We ran RPBE//rev-vdW-DF2 on the reaction Rh(acac)(cod)* → Rh(CH3C(O)CHC(CH2)O)(cod)* + H* on Rh(111) precovered with 5.7 CO per nm² (1.57 nm² cell, acac: acetylacetonate, cod: 1,5-cyclooctadiene) and found that its coverage-induced shift of the transition-state energy from its clean-surface value, both relative to the gas phase is 0.78 eV. We ran RPBE//rev-vdW-DF2 on the reaction Ru(C2H5)Cp(CO)2* → Ru(C2H5)(CO)2* + (Cp)* on Ru(0001) precovered with 5.0 C2H5 per nm² (surface cell area 1.59 nm²) (remark: the layer rearranges into a higher form than its reference, and a lower one may exist; the search may have missed a lower arrangement of the layer; only an estimate, as no saddle converged; it binds differently on the clean surface; the clean surface's value is doubtful) and found that its coverage-induced shift of the transition-state energy from its clean-surface value, both relative to the gas phase is 3.36 eV. We ran rev-vdW-DF2 on the reaction Mo(CH2CHCH2)Cp(CO)2* → MoCp(CO)2* + CH2CHCH2* on Mo(110) precovered with 9.1 CO per nm² (surface cell area 1.75 nm²) (remark: this method missed its lab check on clean surfaces' barriers; the barrier may be far too high, as the path may not begin at the reactant's lowest pose; the clean surface's value is doubtful) and found that its coverage-induced shift of the transition-state energy from its clean-surface value, both relative to the gas phase is 3.18 eV. We ran rev-vdW-DF2 on (CH3)2NNH2(ads) → CH3N(CH2)NH2(ads) + H(ads) on Ir(111) with 1.9 nm⁻² of preadsorbed hexafluoroacetylacetonate (1.61 nm² cell, hfac: hexafluoroacetylacetonate) (remark: this method missed its lab check on clean surfaces' barriers; the clean surface's cell may differ in width) and found that its coverage-induced shift of the transition-state energy from its clean-surface value, both relative to the gas phase is -0.28 eV. When the reaction SiH3N(CH3)2* → SiH2N(CH3)2* + H* on Si-terminated C54-TiSi2(111) precovered with 3.7 N(CH3)2 per nm² (1.36 nm² cell) is calculated with r²SCAN+rVV10//rev-vdW-DF2 (remark: the same calculation in rev-vdW-DF2 missed its lab check on clean surfaces' barriers; the layer rearranges into a higher form than its reference, and a lower one may exist; it binds differently on the clean surface), the coverage-induced shift of the transition-state energy from its clean-surface value, both relative to the gas phase is 1.25 eV. We ran RPBE//rev-vdW-DF2 on cleavage of SiH2I2* into SiHI2* + H* on a tetragonal WSi2(112) slab terminated by Si and pre-covered by 4.8 CH3 per nm² (surface cell area 1.24 nm²) (remark: the surface itself rearranges; the layer rearranges into a higher form than its reference, and a lower one may exist; it binds differently on the clean surface) and found that its coverage-induced shift of the transition-state energy from its clean-surface value, both relative to the gas phase is 1.81 eV. We ran optB88-vdW//rev-vdW-DF2 on the cleavage of SiH2I2* into SiHI2* and H* on the (100) face of Co/Si-terminated CoSi predosed with 1.3 iPr-amd per square nanometre (1.56 nm² cell, iPr-amd: N,N'-diisopropylacetamidinate) (remark: the same calculation in rev-vdW-DF2 missed its lab check on clean surfaces' barriers; the clean surface's cell may differ in width; the clean surface's value is doubtful) and found that its coverage-induced shift of the transition-state energy from its clean-surface value, both relative to the gas phase is -0.03 eV. When the reaction Ru(acac)3* → Ru(acac)2* + acac* on Al-terminated RuAl(100) precovered with 2.5 CH3 per nm² (1.61 nm² cell, acac: acetylacetonate) is calculated with r²SCAN+rVV10//rev-vdW-DF2 (remark: the same calculation in rev-vdW-DF2 missed its lab check on clean surfaces' barriers; the clean surface's value is doubtful; DFT didn't follow the whole path), the coverage-induced shift of the transition-state energy from its clean-surface value, both relative to the gas phase is -0.50 eV.